Computed values

With MACE-MPA-0 (machine-learned potential), we obtain for SrCaYAgSe4 in P2/m (-0.8% biaxial strain in the (001) plane) a volume of 26.6 Å3/atom. Calculations on SrPbSeO6 in P312 with PET-OMat-S (machine-learned potential) yield a min. optical phonon freq. at Γ (imag. as negative) of 85.50 1/cm. Calculations on ordered CdS0.25Se0.25Te0.5 in R3m with MACE-MPA-0 (machine-learned potential) (remark: without LO-TO splitting) yield a highest-frequency Γ mode without LO–TO splitting of 246 1/cm. With PET-OMat-S (machine-learned potential), we obtain for CrHf2Rh in P4/mmm (remark: without LO-TO splitting) a highest-frequency Γ mode without LO–TO splitting of 229 1/cm. Calculations on AgPd3Ta6 in Amm2 with PBEsol (remark: without LO-TO splitting) yield a highest-frequency Γ mode without LO–TO splitting of 188 1/cm. Calculations on Cd2In2O5 in R3m with MACE-MPA-0 (machine-learned potential) yield a min. optical phonon freq. at Γ (imag. as negative) of 38.84 1/cm. Calculations on Ca3Ta2O8 in R-3m with HSE06+BSE yield a n(589 nm) with excitonic effects of 1.968. With HSE06, we obtain for CuNbO3 in C2/m ((001) biaxial strain, ε = +0.8%) a calculated electronic band gap of 2.16 eV. Experiment gives unstrained CuNbO3 (monoclinic, C2/m) a band gap of 2.0 eV. With MACE-MPA-0 (machine-learned potential), we obtain for AcLuS3 in Cmcm a heat of formation of -2.17 eV/atom. With LAK, we obtain for Hf4AlN2Te in P-6m2 a D(E) averaged from about 0.2 eV below to about 0.2 eV above EF of 0.393 states/eV per atom. Calculations on SiZr2 in I4/mcm with r2SCAN (remark: without LO-TO splitting) yield a highest-frequency Γ mode without LO–TO splitting of 338 1/cm. With r2SCAN, we obtain for CuGaZr6 in Pm-3 an electron-phonon interaction constant lambda of 0.881 and an electronic MFP λe (T = 300 K) of 3.781 nm.